{"compound": "amorphous Al2O3 with 7.2 OH per nm²", "system": "C atom (in CH3; bonded to 3 H, and to O of the surface) of reacted CH2 (turned into CH3 (with H from the slab, on O)), coverage 0.90 per nm²", "method": "r²SCAN ΔSCF on r²SCAN+rVV10 geometries", "remark": "not checked against measurements; one small patch, and a learned potential made the glass; the surface is metastable, as it has a lower form; other products may be lower", "core-level C 1s binding-energy shift (relative to C bonded to 4 H in gaseous CH4) [eV]": 0.87, "initial-state part of the C 1s shift (relative to C bonded to 4 H in gaseous CH4) [eV]": 2.10, "final-state (screening) part of the C 1s shift (relative to C bonded to 4 H in gaseous CH4) [eV]": -1.23}
{"compound": "bare Ru(0001)", "system": "C atom (bonded to 3 H and C; one of 2 alike) of intact adsorbed tricarbonyl(2,3-dimethylbutadiene)ruthenium, coverage 0.99 per nm²", "method": "r²SCAN ΔSCF on r²SCAN+rVV10 geometries", "remark": "not checked against measurements; at best metastable, as a reacted form is lower; the hole is probably overscreened in this small cell; a charge-transfer final state, so the main line may lie higher", "core-level C 1s binding-energy shift (relative to C bonded to 3 H and C in gaseous Ru(dmbd)(CO)3, after adding the adsorbate-free surface's work function) [eV]": -0.91, "final-state (screening) part of the C 1s shift (relative to C bonded to 3 H and C in gaseous Ru(dmbd)(CO)3, after adding the adsorbate-free surface's work function) [eV]": -1.45}